Computed values

r²SCAN+rVV10 shifted to the HSE06 gap predicts that InNaTe$_{4}$Zn$_{2}$ (space group I-42m, No. 121) has a refractive index at 589 nm (across c) of 3.03 and a refractive index at 589 nm (along c) of 3.10.

r²SCAN shifted to the HSE06 gap predicts that Cd$_{4}$F$_{6}$Se (space group R-3m, No. 166) has a refractive index at 589 nm (across c) of 2.08 and a refractive index at 589 nm (along c) of 1.97.

r²SCAN+U shifted to the HSE06 gap predicts that FeO$_{4}$Ta (space group Pnc2, No. 30) has a refractive index at 589 nm (along a) of 2.36, a refractive index at 589 nm (along b) of 2.36 and a refractive index at 589 nm (along c) of 2.26.

r²SCAN shifted to the HSE06 gap gives Na2ZnRhF7 (space group Imma) a refractive index at 589 nm (along a) of 1.57, a refractive index at 589 nm (along b) of 1.55 and a refractive index at 589 nm (along c) of 1.53.

r²SCAN shifted to the HSE06 gap gives BaH$_{3}$KPd (space group P6$_{3}$/mmc, No. 194) a refractive index at 589 nm (across c) of 2.37 and a refractive index at 589 nm (along c) of 2.64.

r²SCAN+rVV10 shifted to the HSE06 gap predicts that Ag$_{2}$Br$_{9}$NpRb$_{3}$ (space group P-3m1, No. 164) has a refractive index at 589 nm (across c) of 1.77 and a refractive index at 589 nm (along c) of 1.82.

r²SCAN shifted to the HSE06 gap gives low-temperature argyrodite AsILi$_{6}$S$_{5}$ a refractive index at 589 nm (at 5° from a) of 2.10, a refractive index at 589 nm (nearly perpendicular to the ab plane) of 2.11 and a refractive index at 589 nm (along b) of 2.12.

r²SCAN+U shifted to the HSE06 gap predicts that C$_{2}$CrO$_{6}$Rb (space group R-3, No. 148) has a refractive index at 589 nm (across c) of 1.80 and a refractive index at 589 nm (along c) of 1.57.

r²SCAN+rVV10 shifted to the HSE06 gap gives C$_{16}$H$_{26}$O$_{2}$S$_{2}$ (space group P-1, No. 2) a refractive index at 589 nm (at 34° from c) of 1.63, a refractive index at 589 nm (at 14° from a) of 1.75 and a refractive index at 589 nm (at 38° from b) of 1.86.

r²SCAN shifted to the HSE06 gap predicts that LiO$_{3}$Ta (space group P4mm, No. 99) has a refractive index at 589 nm (across c) of 1.99 and a refractive index at 589 nm (along c) of 2.02. Experimentally, LiO3Ta (R3c) has a refractive index of 2.18 (single crystal, in the basal plane, ordinary index). Experimentally, LiO3Ta (point group 3m, R3c) has a refractive index of 2.18 (along c, 303 K).

r²SCAN+rVV10 shifted to the HSE06 gap gives At$_{6}$VZr (space group P-31m, No. 162) a refractive index at 589 nm (across c) of 2.73 and a refractive index at 589 nm (along c) of 5.16.

r²SCAN+rVV10 shifted to the HSE06 gap predicts that AlGaSe$_{3}$TeZn (space group P1, No. 1) has a refractive index at 589 nm (at 44° from a) of 2.77, a refractive index at 589 nm (at 57° from b) of 2.80 and a refractive index at 589 nm (at 32° from c) of 2.83.

r²SCAN+rVV10 shifted to the HSE06 gap gives C$_{14}$H$_{12}$ClNO$_{3}$ (space group P-1, No. 2) a refractive index at 589 nm (at 43° from c) of 1.63, a refractive index at 589 nm (at 35° from a) of 1.84 and a refractive index at 589 nm (at 33° from b) of 2.19.

r²SCAN+rVV10 shifted to the HSE06 gap predicts that Ag3As11 (space group Cm) has a refractive index at 589 nm (at 16° from c) of 4.67, a refractive index at 589 nm (along b) of 4.65 and a refractive index at 589 nm (at 14° from a) of 4.85.

r²SCAN shifted to the HSE06 gap gives BaO$_{12}$Sn$_{4}$Sr$_{3}$ (space group Pm, No. 6) a refractive index at 589 nm (nearly perpendicular to the ab plane) of 1.98, a refractive index at 589 nm (along b) of 1.99 and a refractive index at 589 nm (at 4° from a) of 1.99.

r²SCAN+rVV10 shifted to the HSE06 gap predicts that C4H12Cl3N4O2Rh (space group P-1) has a refractive index at 589 nm (at 42° from c) of 1.72, a refractive index at 589 nm (at 35° from b) of 1.74 and a refractive index at 589 nm (at 18° from a) of 1.80.